- V2Na2OS2 in I4/mmm, #139, transition: Néel: r²SCAN linear response Weiss constant θ from linear-response Jij -1018 K, width of the magnon spectrum calculated by linear response 226 meV, spin-wave velocity (linear response) 57.1 km/s
- Fe3Sr2O4Cl2 in I4/mmm, #139, transition: Curie: PBE+U linear response Weiss constant θ from linear-response Jij -296 K